Within ωB97X-D3(BJ), gaseous RuCpH(CO)2⁺ (doublet, cation of: dicarbonyl(cyclopentadienyl)hydridoruthenium) is found to have a Hirshfeld spin population on the terminal H atom bonded to the central Ru of 0.01 and a sum of the C and O Hirshfeld spin populations in each carbonyl ligand of 0.08.